DFT results

- amorphous Ga-Zn-O with Ga:Zn = 1:1, Ga atom (bonded to 4 O; 3.62 Å from the defect) at an O vacancy with one H 2.2 Å away (charge -1; as H on metal; the missing O was bonded to 1 Ga and 3 Zn; the metals nearest to the vacant site are Zn at 1.5 Å, Zn at 1.9 Å, Zn at 2.1 Å, Ga at 2.3 Å and Ga at 3.4 Å): r²SCAN (remark: not checked against measurements; a learned potential made the glass; the structure isn't a minimum in HSE06; metals trap two of the electrons; without the cell's charged background, about 0.2 eV higher per unit of positive charge; with the core hole its sign may differ) initial-state Ga 1s binding-energy shift (relative to its element's mean in the defect-free film) -0.09 eV, initial-state Ga 1s binding-energy shift (relative to the same atom without the defect) 0.07 eV
- amorphous In-Ga-Zn oxide (In:Ga:Zn = 3:1:1), O atom (bonded to 3 In and 1 Zn; 2.97 Å from the defect) at an O vacancy holding two H (charge +2; as one H on metal and a hydroxyl; the missing O was bonded to 2 In and 1 Ga; nearest metals Ga at 1.7 Å, In at 2.3 Å, In at 2.9 Å, In at 3.3 Å and Zn at 3.4 Å): HSE06 on r²SCAN geometries (remark: such values missed their lab check; a learned potential made the glass; includes a lasting rearrangement of the glass) quadrupole coupling C_Q of ¹⁷O -4.26 MHz